Computed values

r²SCAN gives a RbMgCO$_3$F(0001) slab (P-62m, #189) (top layer RbF, then MgCO$_3$, from the bulk band edges) a conduction band minimum below the vacuum level of -0.82 eV.